{"compound": "TiVOsAl", "space_group": "No. 216", "system": "double counting: fixed, kelvin: 600", "method": "r2SCAN+DMFT at 600 K with a fixed double counting, paramagnetic", "paramagnetic DMFT band gap [eV]": 0.0, "largest long-lived local moment along one axis in paramagnetic DMFT [Bohr magnetons]": 1.95, "largest DMFT instantaneous local moment m_inst along the spin quantisation axis [Bohr magnetons]": 2.54}
{"compound": "(101̄0)-oriented K₃(TeO₃)I surface", "space_group": "No. 143", "method": "DFT (r2SCAN)", "remark": "perhaps lowered by a distortion", "surface energy γ [J m⁻²]": 0.16}
{"compound": "Cd₂AsSe₄F", "space_group": "No. 1", "method": "r2SCAN+rVV10", "density [g/cm³]": 5.22, "ΔE vs. competing phases [meV atom⁻¹]": 51, "E_coh [eV/atom]": 2.91}
{"compound": "LuY₅Cu₆Ge₆", "space_group": "No. 156", "system": "without spin polarization", "method": "r2SCAN+rVV10", "calculated band gap [eV]": 0.00}